DFT results

compound	symmetry	case	theory	remark	E_f [eV atom⁻¹]
ordered In₀.₅Ga₀.₅Te	-	sheet	MACE-MPA-0+D3(BJ) (machine-learned potential)	-	-0.23
NbWO₅	No. 107	-	revPBE	doubtful: it includes the strain energy of another functional's geometry	-2.24
ScBi₂S₄I	No. 123	-	r²SCAN+rVV10	doubtful: it includes the strain energy of another functional's geometry	-0.81
ZnSnO₂	No. 99	-	vdW-DF2	-	-1.39
Sr2Ag2CTe	P-6m2	-	DFT-PBEsol	-	0.03
AgLuS₂	No. 166	-	DFT-PBEsol	-	-1.27
ordered KBr₀.₅Cl₀.₅	No. 123	-	DFT-PBEsol	-	-1.87
SnPtS₄	No. 164	-	DFT-PBEsol	doubtful: it includes the strain energy of another functional's geometry	-0.41
AuGaTe2	R-3m	-	PBE+D3	-	-0.15
SrCaO2	P4/mmm	-	DFT (LDA)	-	-3.34
TiSiC₂	No. 156	-	DFT-PBE	-	-0.16
NbW₄MoC₆	No. 187	-	revPBE	doubtful: it includes the strain energy of another functional's geometry	-0.20